[rVV10] BaSr2I6 [R-3m]: elastic stiffness constant C13 = 10.91 GPa, elastic stiffness constant C33 = 17.74 GPa, elastic stiffness constant C44 = 6.83 GPa, Voigt-Reuss-Hill Poisson ratio ν_VRH = 0.315
[rVV10] HfZrTiS6 [P312]: elastic stiffness constant C13 = 11.50 GPa, elastic stiffness constant C33 = 44.65 GPa, elastic stiffness constant C44 = 10.44 GPa, Voigt-Reuss-Hill Poisson ratio ν_VRH = 0.240
[DFT-PBEsol] Na3AuC4N4 [R3c]: elastic stiffness constant C13 = 13.26 GPa, elastic stiffness constant C33 = 37.46 GPa, elastic stiffness constant C44 = 3.26 GPa, Voigt-Reuss-Hill Poisson ratio ν_VRH = 0.379, speed of sound (longitudinal, polycrystalline) = 3.017 km/s, transverse wave speed c_T in a polycrystalline solid = 1.330 km/s
[DFT-PBEsol] Sr2PtH4 [I4/mmm]: elastic stiffness constant C13 = 26.95 GPa, elastic stiffness constant C33 = 89.14 GPa, elastic stiffness constant C44 = 21.94 GPa, Voigt-Reuss-Hill Poisson ratio ν_VRH = 0.263, speed of sound (longitudinal, polycrystalline) = 3.635 km/s, transverse wave speed c_T in a polycrystalline solid = 2.061 km/s
[DFT-PBEsol] YPt2Cu [I4/mmm]: elastic stiffness constant C13 = 134.7 GPa, elastic stiffness constant C33 = 231.1 GPa, elastic stiffness constant C44 = 64.75 GPa, intraband plasma frequency ω_p (isotropic average) = 4.934 eV, intraband plasma frequency ω_p (E ∥ ab) = 4.964 eV, Drude plasma energy ħω_p along the c axis = 4.872 eV
[optB88-vdW] Ca2BiCl [R-3m]: elastic stiffness constant C13 = 18.91 GPa, elastic stiffness constant C33 = 31.59 GPa, elastic stiffness constant C44 = 15.67 GPa, Voigt-Reuss-Hill Poisson ratio ν_VRH = 0.309, speed of sound (longitudinal, polycrystalline) = 3.175 km/s, transverse wave speed c_T in a polycrystalline solid = 1.671 km/s
[DFT-PBEsol] IrPtCu2 [P4mm]: elastic stiffness constant C13 = 202.8 GPa, elastic stiffness constant C33 = 249.3 GPa, elastic stiffness constant C44 = 131.2 GPa, intraband plasma frequency ω_p (isotropic average) = 5.512 eV, intraband plasma frequency ω_p (E ∥ ab) = 5.942 eV, Drude plasma energy ħω_p along the c axis = 4.532 eV
[DFT-PBEsol] Be4CdTe5 [I-4m2]: elastic stiffness constant C13 = 40.86 GPa, elastic stiffness constant C33 = 91.22 GPa, elastic stiffness constant C44 = 37.37 GPa, Voigt-Reuss-Hill Poisson ratio ν_VRH = 0.264, speed of sound (longitudinal, polycrystalline) = 4.258 km/s, transverse wave speed c_T in a polycrystalline solid = 2.412 km/s